Calculated properties

[r2SCAN meta-GGA] ZnCu2SiSe2S2 (C2, #5): ρ = 4.73 g cm⁻³, decomposition energy ΔEd (compound minus competing phases) = 10 meV per atom, atomisation energy per atom = 3.69 eV/atom
[r2SCAN meta-GGA] Ga2TaHf3 (Fmm2, #42): ρ = 12.64 g cm⁻³, decomposition energy ΔEd (compound minus competing phases) = 19 meV per atom, atomisation energy per atom = 5.89 eV/atom, electronic density of states at the Fermi level N(EF) = 0.63 per eV per atom
[r2SCAN meta-GGA] Zn3Zr3O (Fd-3m, #227): ρ = 7.32 g cm⁻³, decomposition energy ΔEd (compound minus competing phases) = 14 meV per atom, atomisation energy per atom = 4.55 eV/atom, electronic density of states at the Fermi level N(EF) = 0.60 per eV per atom
[r²SCAN+rVV10] colquiriite-type GaCaLiF6: ρ = 3.58 g cm⁻³, decomposition energy ΔEd (compound minus competing phases) = -15 meV per atom, atomisation energy per atom = 4.83 eV/atom
[r²SCAN+rVV10] Ga2Co3Ge2 (R-3m, #166): ρ = 8.69 g cm⁻³, decomposition energy ΔEd (compound minus competing phases) = 36 meV per atom, atomisation energy per atom = 4.30 eV/atom, electronic density of states at the Fermi level N(EF) = 0.21 per eV per atom
[r2SCAN meta-GGA] hafnium tungstate (P2_13, #198): ρ = 5.80 g cm⁻³, decomposition energy ΔEd (compound minus competing phases) = 40 meV per atom, atomisation energy per atom = 6.77 eV/atom
[r2SCAN meta-GGA] In23OsSc8 (P4/mmm, #123): ρ = 7.51 g cm⁻³, decomposition energy ΔEd (compound minus competing phases) = 31 meV per atom, atomisation energy per atom = 3.35 eV/atom, electronic density of states at the Fermi level N(EF) = 0.44 per eV per atom
[r²SCAN+rVV10] Ag5Se3 (P-1, #2): ρ = 7.67 g cm⁻³, decomposition energy ΔEd (compound minus competing phases) = 56 meV per atom, atomisation energy per atom = 3.06 eV/atom, electronic density of states at the Fermi level N(EF) = 0.31 per eV per atom
[r²SCAN+rVV10] Gd3GaO6 (Cmc21): ρ = 7.72 g cm⁻³, decomposition energy ΔEd (compound minus competing phases) = -12 meV per atom, atomisation energy per atom = 6.71 eV/atom
[r²SCAN+rVV10] Bi2SeS2 (Pnma): ρ = 7.00 g cm⁻³, decomposition energy ΔEd (compound minus competing phases) = 13 meV per atom, atomisation energy per atom = 3.23 eV/atom
[r2SCAN meta-GGA] V5Mg8O16 (P-1, #2): ρ = 4.00 g cm⁻³, decomposition energy ΔEd (compound minus competing phases) = 59 meV per atom, atomisation energy per atom = 5.63 eV/atom
[r2SCAN meta-GGA] Bi2RuZr6 (P-62m, #189): ρ = 8.71 g cm⁻³, decomposition energy ΔEd (compound minus competing phases) = -5 meV per atom, atomisation energy per atom = 5.45 eV/atom, electronic density of states at the Fermi level N(EF) = 0.90 per eV per atom
[r2SCAN meta-GGA] MnNi6Al (Fm-3m): ρ = 8.16 g cm⁻³, decomposition energy ΔEd (compound minus competing phases) = 17 meV per atom, atomisation energy per atom = 4.64 eV/atom, electronic density of states at the Fermi level N(EF) = 0.54 per eV per atom
[r²SCAN+rVV10] NaGa(SeO4)2 (C2/m): ρ = 4.16 g cm⁻³, decomposition energy ΔEd (compound minus competing phases) = -25 meV per atom, atomisation energy per atom = 3.94 eV/atom
[r²SCAN+U+rVV10] NiBi2O6 (P4_2/mnm, #136): ρ = 8.47 g cm⁻³, decomposition energy ΔEd (compound minus competing phases) = 17 meV per atom
[r²SCAN+rVV10] Ga3Y5 (P6_3/mcm, #193): ρ = 5.17 g cm⁻³, decomposition energy ΔEd (compound minus competing phases) = 34 meV per atom, atomisation energy per atom = 4.44 eV/atom, electronic density of states at the Fermi level N(EF) = 0.90 per eV per atom
[r²SCAN+rVV10] ZnBa3Ge2 (P2_1/c, #14): ρ = 4.61 g cm⁻³, decomposition energy ΔEd (compound minus competing phases) = 60 meV per atom, atomisation energy per atom = 3.32 eV/atom
[r2SCAN meta-GGA] Zr7YBa16O32 (P4/mmm, #123): ρ = 5.95 g cm⁻³, decomposition energy ΔEd (compound minus competing phases) = 14 meV per atom, atomisation energy per atom = 6.31 eV/atom, electronic density of states at the Fermi level N(EF) = 0.21 per eV per atom
[r2SCAN meta-GGA] AuCa2N (Cmcm, #63): ρ = 6.16 g cm⁻³, decomposition energy ΔEd (compound minus competing phases) = -39 meV per atom, atomisation energy per atom = 4.02 eV/atom, electronic density of states at the Fermi level N(EF) = 0.07 per eV per atom
[HSE06+D3] Be4K17As8 (R-3m, #166), no spin: ρ = 2.37 g cm⁻³
[DFT (PBEsol)] AgPd2Mg (I4/mmm, #139): ρ = 9.26 g cm⁻³, decomposition energy ΔEd (compound minus competing phases) = -11 meV per atom, electronic density of states at the Fermi level N(EF) = 0.29 per eV per atom
[r²SCAN+rVV10] BeZnSe2 (I-42d, #122): ρ = 4.93 g cm⁻³, decomposition energy ΔEd (compound minus competing phases) = 9 meV per atom, atomisation energy per atom = 3.62 eV/atom
[r2SCAN meta-GGA] Zr3Sc (Pm-3m, #221), no spin: ρ = 5.65 g cm⁻³, atomisation energy per atom = 5.21 eV/atom, electronic density of states at the Fermi level N(EF) = 1.511 per eV per atom
[r2SCAN meta-GGA] AgCuP2S2 (P21/m): ρ = 4.34 g cm⁻³, decomposition energy ΔEd (compound minus competing phases) = 36 meV per atom, atomisation energy per atom = 3.45 eV/atom
[r2SCAN meta-GGA] alpha-Zn2BaAs2: ρ = 5.99 g cm⁻³, decomposition energy ΔEd (compound minus competing phases) = -113 meV per atom, atomisation energy per atom = 2.98 eV/atom
[r2SCAN meta-GGA] OsSbS (P2_1/c, #14): ρ = 10.21 g cm⁻³, decomposition energy ΔEd (compound minus competing phases) = -56 meV per atom, atomisation energy per atom = 4.87 eV/atom; vs lab value: density = 10.35 g/cm³ (arsenopyrite type, 298 K, X-ray density)
[r²SCAN+rVV10] Ni3Fe2 (C2/m, #12): ρ = 8.72 g cm⁻³, decomposition energy ΔEd (compound minus competing phases) = 42 meV per atom, atomisation energy per atom = 4.99 eV/atom, electronic density of states at the Fermi level N(EF) = 0.66 per eV per atom
[r²SCAN+rVV10] Ag(C4H6N2S)(NO3) (P21/c): ρ = 2.46 g cm⁻³, decomposition energy ΔEd (compound minus competing phases) = 412 meV per atom, atomisation energy per atom = 4.29 eV/atom
[r2SCAN meta-GGA] InAuZr (F-43m, #216): ρ = 9.72 g cm⁻³, atomisation energy per atom = 3.90 eV/atom, electronic density of states at the Fermi level N(EF) = 0.112 per eV per atom
[r2SCAN meta-GGA] beta-MoGe2 (I4/mmm): ρ = 8.88 g cm⁻³, decomposition energy ΔEd (compound minus competing phases) = 47 meV per atom, atomisation energy per atom = 4.56 eV/atom, electronic density of states at the Fermi level N(EF) = 0.12 per eV per atom; vs lab value: density = 8.91 g/cm³ (β, MoSi2 type, X-ray)
[r²SCAN+rVV10] ZrGeTe4 (Cmc2_1, #36): ρ = 6.23 g cm⁻³, decomposition energy ΔEd (compound minus competing phases) = -25 meV per atom, atomisation energy per atom = 3.94 eV/atom
[r²SCAN+rVV10] Ta2Te (P4/nmm, #129): ρ = 12.55 g cm⁻³, decomposition energy ΔEd (compound minus competing phases) = -3 meV per atom, atomisation energy per atom = 6.58 eV/atom, electronic density of states at the Fermi level N(EF) = 0.81 per eV per atom